Computed values

a hydrogen-like model (on r2SCAN+rVV10's band mass) gives interstitial P in Hg2CdTe2S in Cmc21 (remark: a hydrogen-like estimate) a donor ionization energy ΔE_D from the conduction band edge of 0.00 eV.
r2SCAN, against HSE06's band edges gives the P interstitial in Mg₂SnGeN₄ in Pmn2₁ a donor ionization energy ΔE_D from the conduction band edge of 0.75 eV and a depth ΔE of the deepest defect level from the closer of E_c and E_v of 1.24 eV.
r2SCAN+rVV10, against HSE06's band edges predicts that the Li interstitial in InAsS₃ in Cmc2₁ has a donor ionization energy ΔE_D from the conduction band edge of 0.14 eV, an acceptor level above the VBM of 1.36 eV and a depth ΔE of the deepest defect level from the closer of E_c and E_v of 0.14 eV.
r2SCAN, against HSE06's band edges gives Cu on Pb's site in Pb3ZrTi2O9 in Pmm2 a donor ionization energy ΔE_D from the conduction band edge of 2.57 eV, an acceptor level above the VBM of 2.22 eV, a depth ΔE of the deepest defect level from the closer of E_c and E_v of 1.17 eV, a photon energy ħω_max at the maximum of the defect emission band of 1.10 eV and a classical energy barrier to non-radiative capture at the defect of 0.27 eV.
r2SCAN+rVV10, against HSE06's band edges gives the Co interstitial in BiInTe₃ in P2₁/m a donor ionization energy ΔE_D from the conduction band edge of 0.02 eV and a depth ΔE of the deepest defect level from the closer of E_c and E_v of 0.35 eV.
r2SCAN, against HSE06's band edges gives the Cl interstitial in calcium metagermanate perovskite in Pnma a donor ionization energy ΔE_D from the conduction band edge of 0.81 eV and a depth ΔE of the deepest defect level from the closer of E_c and E_v of 1.19 eV.
a hydrogen-like model (on r2SCAN's band mass) predicts that the H interstitial in wurtzite cadmium(II) selenide (remark: a hydrogen-like estimate) has a donor ionization energy ΔE_D from the conduction band edge of 0.02 eV and a depth ΔE of the deepest defect level from the closer of E_c and E_v of 0.02 eV.
a hydrogen-like model (on r2SCAN+rVV10's band mass) gives the K interstitial in Al₂BiP in I-42d (remark: a hydrogen-like estimate) a donor ionization energy ΔE_D from the conduction band edge of 0.03 eV and a depth ΔE of the deepest defect level from the closer of E_c and E_v of 0.03 eV.
r2SCAN, against HSE06's band edges predicts that O-site N in keatite silicon(IV) oxide has a donor ionization energy ΔE_D from the conduction band edge of 6.17 eV, a N defect level depth (deepest level) of 3.66 eV and an acceptor level above the VBM of 3.66 eV.
r2SCAN, against HSE06's band edges predicts that interstitial Cl in Sr2Ga2O5 in Pbca has a donor ionization energy ΔE_D from the conduction band edge of 2.84 eV, an acceptor level above the VBM of 1.98 eV and a depth ΔE of the deepest defect level from the closer of E_c and E_v of 1.98 eV.
a hydrogen-like model (on r2SCAN's band mass) gives the Na interstitial in α-copper indium selenide (remark: a hydrogen-like estimate) a donor ionization energy ΔE_D from the conduction band edge of 0.00 eV and a depth ΔE of the deepest defect level from the closer of E_c and E_v of 0.00 eV.
r2SCAN, against HSE06's band edges predicts that interstitial Cd in Zn2TaN3 in Cmc21 has a donor ionization energy ΔE_D from the conduction band edge of 0.72 eV and a depth ΔE of the deepest defect level from the closer of E_c and E_v of 0.72 eV.
r2SCAN, against HSE06's band edges predicts that Ge-site Fe in alpha-trigermanium tetranitride has a donor ionization energy ΔE_D from the conduction band edge of 3.05 eV, an acceptor level above the VBM of 1.50 eV, a depth ΔE of the deepest defect level from the closer of E_c and E_v of 1.50 eV, a photon energy ħω_max at the maximum of the defect emission band of 1.73 eV and a classical energy barrier to non-radiative capture at the defect of 1.34 eV.
a hydrogen-like model (on r2SCAN's band mass) gives the Be interstitial in Zn₂GaO₂N in Cmc2₁ (remark: a hydrogen-like estimate) a donor ionization energy ΔE_D from the conduction band edge of 0.03 eV and a depth ΔE of the deepest defect level from the closer of E_c and E_v of 0.11 eV.
a hydrogen-like model (on r2SCAN's band mass) gives interstitial Ga in cubic SrTiO3 in Pm-3m (remark: a hydrogen-like estimate) a donor ionization energy ΔE_D from the conduction band edge of 0.00 eV and a depth ΔE of the deepest defect level from the closer of E_c and E_v of 0.01 eV.
r2SCAN+rVV10, against HSE06's band edges gives the Ag interstitial in Ga₂Se₅ in C2/m a donor ionization energy ΔE_D from the conduction band edge of 0.52 eV, an acceptor level above the VBM of 1.34 eV and a depth ΔE of the deepest defect level from the closer of E_c and E_v of 0.52 eV.
r2SCAN+rVV10, against HSE06's band edges predicts that Se-site P in cinnabar-type mercury(II) selenide has a donor ionization energy ΔE_D from the conduction band edge of 0.97 eV, an acceptor level above the VBM of 0.45 eV and a depth ΔE of the deepest defect level from the closer of E_c and E_v of 0.45 eV.
a hydrogen-like model (on r2SCAN+rVV10's band mass) gives a native Ag interstitial in Ag₂SnTe₂S in Cmc2₁ (remark: a hydrogen-like estimate) a donor ionization energy ΔE_D from the conduction band edge of 0.01 eV and a depth ΔE of the deepest defect level from the closer of E_c and E_v of 0.01 eV.
r2SCAN, against HSE06's band edges predicts that interstitial N in MgB7 in Imma has a donor ionization energy ΔE_D from the conduction band edge of 1.11 eV, an acceptor level above the VBM of 1.54 eV and a depth ΔE of the deepest defect level from the closer of E_c and E_v of 1.05 eV.
a hydrogen-like model (on r2SCAN+rVV10's band mass) predicts that the Li interstitial in Cd₈Te₇Se in F-43m (remark: a hydrogen-like estimate) has a donor ionization energy ΔE_D from the conduction band edge of 0.01 eV and a depth ΔE of the deepest defect level from the closer of E_c and E_v of 0.01 eV.
r2SCAN+rVV10, against HSE06's band edges predicts that antisite W on the Ta sublattice in Ta₂W₂O₁₁ in R-3m has a donor ionization energy ΔE_D from the conduction band edge of 0.93 eV and a depth ΔE of the deepest defect level from the closer of E_c and E_v of 0.93 eV.
r2SCAN+rVV10, against HSE06's band edges gives Pb-site Au in beta-plumbous oxide a donor ionization energy ΔE_D from the conduction band edge of 1.59 eV, an acceptor level above the VBM of 1.37 eV, a depth ΔE of the deepest defect level from the closer of E_c and E_v of 1.37 eV, a photon energy ħω_max at the maximum of the defect emission band of 0.52 eV and a classical energy barrier to non-radiative capture at the defect of 0.06 eV.
r2SCAN, against HSE06's band edges predicts that O-site N in SrCa₂O₃ in P-3m1 has a donor ionization energy ΔE_D from the conduction band edge of 3.87 eV, a depth ΔE of the deepest defect level from the closer of E_c and E_v of 2.49 eV and an acceptor transition level of the dopant relative to the valence-band maximum of 2.52 eV.
r2SCAN, against HSE06's band edges gives interstitial Cl in Al7BN8 in Cm a donor ionization energy ΔE_D from the conduction band edge of 2.66 eV, an acceptor level above the VBM of 2.43 eV and a depth ΔE of the deepest defect level from the closer of E_c and E_v of 2.43 eV.